{"formula": "monoclinic C₁₈H₈N₄Te₂", "sg": "C2/m", "case": "-2% biaxial strain parallel to (001)", "xc": "HSE06+D3(BJ)", "volume per atom [Å^3/atom]": 10.5}